Task: estimate the r2SCAN result for Ir incorporated on the Mg sublattice (IrMg) in antifluorite magnesium germanide (sublattice concentration 1/32) (remark: doubtful: the moment doesn't fit the electron count, so bands are partly filled on this k-mesh).
Answer: theoretical energy gap between occupied and unoccupied states 0.000 eV

Task: estimate the AM05 result for neutral antisite Pb on the S sublattice (PbS) in MgPb2SSe2 in #156 (periodic cell with 24 atoms) (remark: doubtful: the moment doesn't fit the electron count, so bands are partly filled on this k-mesh).
Answer: theoretical energy gap between occupied and unoccupied states 0.000 eV

Task: estimate the r2SCAN result for Sn substituting for Bi in LaGaSbBi in P21 (1 in 8).
Answer: theoretical energy gap between occupied and unoccupied states 0.000 eV

Task: estimate the HISS result for S substituting for Cl in CsCdCl2Br in P4/mmm (1 in 12).
Answer: theoretical energy gap between occupied and unoccupied states 2.681 eV, total magnetization of the cell 1 μ_B and maximum site-projected spin moment 0.727 μ_B

Task: estimate the LDA result for trirutile-type MgBi2O6 (remark: doubtful: the k-points may have missed a band edge, or a crossing of bands).
Answer: theoretical energy gap between occupied and unoccupied states 0.063 eV

Task: estimate the r²SCAN+rVV10 result for Ag incorporated on the Cd sublattice (AgCd) in copper cadmium germanium selenide (Cu2CdGeSe4) in #7 (sublattice concentration 1/4).
Answer: theoretical energy gap between occupied and unoccupied states 0.000 eV

Task: estimate the PBE0 result for Ga substituting for Mn (8-fold site) in La3Mn2Sb3O14 in R-3m (1 in 4).
Answer: theoretical energy gap between occupied and unoccupied states 1.216 eV, total magnetization of the cell 16 μ_B and maximum site-projected spin moment 4.450 μ_B

Q: What does PBEsol0 give for a neutral missing Cd atom (VCd) (site 1 of 3) in Cd3Zn4O7 in #8 (periodic cell with 28 atoms)?
A: The theoretical energy gap between occupied and unoccupied states is 1.225 eV, the total magnetization of the cell is 2 μ_B and the maximum site-projected spin moment is 0.656 μ_B.